{"formula": "Mo3TaTi2", "sg": "P4mm", "xc": "EAM (force field)", "lowest optical-branch frequency at the BZ center (negative for an imaginary mode) [1/cm]": 94.62}
{"formula": "Au2AgIn2Sn", "sg": "P-4m2", "case": "Zn substituting for Au, 1 in 8", "xc": "hybrid DFT (HSE06)", "density of states N(E) averaged over approximately E_F ± 0.4 eV [states/eV per atom]": 0.313}
{"formula": "SnIrZr", "sg": "P-62c", "xc": "vdW-DF-cx", "density of states N(E) averaged over approximately E_F ± 0.4 eV [states/eV per atom]": 0.384}
{"formula": "Ga2Ta3Zr", "sg": "Fmm2", "xc": "r2SCAN+SOC", "density of states N(E) averaged over approximately E_F ± 0.4 eV [states/eV per atom]": 0.471}
{"formula": "Ca3BPO3", "sg": "P63/mmc", "case": "Ge(B), 1 of 6 replaced", "xc": "DFT (r2SCAN)", "unit-cell parameter a [Å]": 5.105, "cell parameter along the c axis [Å]": 11.82, "average distance from the impurity site to the 3 nearest atoms [Å]": 1.778, "change in average atomic volume [%]": 1.698}
{"formula": "BaSi4O9", "sg": "P-6c2", "case": "Br substituting for O (2-fold site), 1 in 18", "xc": "DFT (PBEsol)", "remark": "doubtful: the cell isn't fully relaxed", "M_tot per cell [μ_B]": 1, "maximum spin magnetic moment on a single atom [μ_B]": 0.099}
{"formula": "Al6NiCu3Co2", "sg": "Pm", "xc": "DFT (r2SCAN)", "E_f [eV per atom]": -0.4}
{"formula": "Ga2PtIrLa", "sg": "Cmme", "case": "Zn(Ga) (5-fold site), 1 of 12 replaced", "xc": "hybrid DFT (HSE06)", "substitutional energy [eV]": 1.0}
{"formula": "In4RhIr3", "sg": "I4/mmm", "case": "neutral In(Ir) (14-fold site), supercell of 32 atoms", "xc": "hybrid DFT (HSE06)", "density of states N(E) averaged over approximately E_F ± 0.4 eV [states/eV per atom]": 0.403}
{"formula": "CaNbBi2O8", "sg": "Cmmm", "xc": "DFT (r2SCAN)", "unit-cell parameter a [Å]": 6.919, "b-axis lattice constant [Å]": 7.103, "cell parameter along the c axis [Å]": 6.763, "theoretical density [g cm⁻³]": 6.783, "average nearest-neighbour interatomic distance [Å]": 2.067, "shortest interatomic distance d_min [Å]": 1.962}
{"formula": "ScLaB2O6", "sg": "R-3", "case": "Ba(La), 1 of 4 replaced", "xc": "DFT (PBEsol)", "remark": "doubtful: it includes the strain energy of another functional's geometry", "substitutional energy [eV]": 3.6}
{"formula": "PdTi4S8", "sg": "F-43m", "case": "neutral V(Ti), supercell of 52 atoms", "xc": "N12", "calculated energy gap between occupied and unoccupied states [eV]": 0.000}
{"formula": "AuRu2Sc3", "sg": "P4/mmm", "case": "(101) surface plane, 12.3 Å thick", "xc": "MGGAC", "density of states N(E) averaged over approximately E_F ± 0.2 eV [states/eV per atom]": 0.483}
{"formula": "orthorhombic cesium permanganate", "case": "(001) surface plane, 7.9 Å thick", "xc": "HISS+SOC", "electron affinity (EA) [eV]": 4.7}
{"formula": "Mg2Ir5B2As", "sg": "P4/mbm", "case": "Ga substituting for B, 1 in 12", "xc": "PET-MAD-S 1.6 (machine-learned potential)", "substitutional energy [eV]": 1.7}
{"formula": "digallium pentatelluride", "sg": "I4/m", "case": "Ti(Te) (4-fold site), 1 of 40 replaced", "xc": "DFT (LDA)", "M_tot per cell [μ_B]": 2, "maximum spin magnetic moment on a single atom [μ_B]": 1.721}